DFT results

compound  symmetry  case  functional  result
Y3InO  No. 221  (111)-oriented surface, half a plane of O termination above Y3In  r²SCAN  outward displacement of the outermost O atoms relative to the slab centre -0.41 Å
CaxSr1−xV4O9 (x = 0.5)  No. 85  random-alloy phase  r2SCAN+U  enthalpy of mixing 1.4 meV/atom; regular solution parameter Ω 0.080 eV per shared site; net spin moment ms 0.00 μ_B/atom; theoretical density 3.83 g/cm3; (V − V_Vegard)/V_Vegard -0.5 %
La7GdO12  No. 24  (111)-oriented surface, 3 O termination above 3 O and 3 O, from the bulk band edges  r²SCAN  E_vac − E_VBM 5.37 eV
BaCa2Si3O9  No. 2  N_O center, 2i site at (0.14, 0.86, 0.35), under the growth conditions most favorable for the defect  r2SCAN with HSE06 band edges  formation energy E_f of the defect with charge +2 for a Fermi level at the top of the valence band 0.46 eV; formation energy E_f of the defect with charge 0 for a Fermi level at the top of the valence band 2.16 eV; formation energy E_f of the defect with charge -1 for a Fermi level at the top of the valence band 4.27 eV